Calculated properties

Crystal	Symmetry	Case	Functional	Result
HfTi2CN2	P3m1	-	DFT (PBEsol)	atomic volume 10.3 Å³ per atom
ZrTi	Pm-3m	at a pressure of 10 GPa	DFT (PBE)	D(E) averaged from about 0.2 eV below to about 0.2 eV above EF 1.834 states/eV per atom; Fermi velocity averaged over the Fermi surface 3.475 10⁵ m/s